Computed values

Calculations on the third transition state in the aqueous cleavage of the Si-N bond of Si(NHSiH3)3-NH2 (a cluster model of silicon nitride) by OH⁻ (3 further explicit waters, etchant at 1 mol/L, associative path; at this point: Si-N breaks and H transfer) with B3LYP-D4/C-PCM yield a Si-N distance (bond to the leaving group) of 2.217 Å and a magnitude of the imaginary frequency of 453 cm-1.

Calculations on the fourth transition state in the aqueous cleavage of the Si-N bond of SiH(NH2)2-NHSiH3 (a cluster model of hydrogen-rich nitride or polysilazane) by H3PO4 (3 further explicit waters, etchant at 1 mol/L, associative path; at this point: H transfer) with B3LYP-D4/C-PCM yield a Si-N distance (bond to the leaving group) of 1.874 Å and a magnitude of the imaginary frequency of 404 cm-1.